DFT results

compound & space group & case & functional & remark & ω_max(Γ) [1/cm] \\
\hline
trigonal ordered ZnSe0.5Te0.5 & P3m1 & external pressure of 2 GPa & HSE & without LO-TO splitting & 241 \\
orthorhombic W2Co3Al & Cmmm & (001) biaxial strain, ε = -2.4% & HSE & without LO-TO splitting & 484 \\
monoclinic PbCdSn2Se4 & C2/m & - & GGA-PBEsol & without LO-TO splitting & 149 \\
Al4NP2As & P-4m2 & - & HSE & without LO-TO splitting & 533 \\
orthorhombic MoNiAl & Imma & - & GGA-PBEsol & without LO-TO splitting & 571 \\
tetragonal Li2CdSnS4 & I-42m & - & GGA-PBEsol & without LO-TO splitting & 383 \\
rhombohedral MgSc2SiO6 & R-3 & - & PET-OMat-S (machine-learned potential) & without LO-TO splitting & 721 \\
tetragonal Au2Ni3 & I4/mmm & external pressure of 3 GPa & r²SCAN & without LO-TO splitting & 234 \\
orthorhombic SrCaPb2O6 & Pmc21 & - & GGA-PBEsol & without LO-TO splitting & 576 \\
InSbS & P21/m & - & GGA-PBEsol & without LO-TO splitting & 270 \\
TaVGa & Imma & - & HSE & without LO-TO splitting & 405 \\
ω-Ti & - & - & HSE & without LO-TO splitting & 251 \\
trigonal silver fulminate (AgNCO) & - & external pressure of 4 GPa & GGA-PBEsol & without LO-TO splitting & 2170 \\
PbAl2O4 & P6322 & - & MACE-MPA-0 (machine-learned potential) & without LO-TO splitting & 941 \\
monoclinic Rb4AuBr2Cl & P2/m & - & GGA-PBEsol & without LO-TO splitting & 108 \\
Zr4Al & I4/m & - & GGA-PBEsol & without LO-TO splitting & 249 \\